Computed values

Compound  Symmetry  Theory  Density of states N(E) averaged over approximately E_F ± 0.4 eV [states/eV per atom]  Isotropically averaged Drude plasma energy [eV]  Direction-averaged ρλ [10⁻¹⁶ Ω m²]  Mixing enthalpy (reference states: Hf and Ti, both in space group P63/mmc) [meV atom⁻¹]
ordered Hf0.25Ti0.75  No. 44  PBEsol  1.192  3.784  12.03  34.48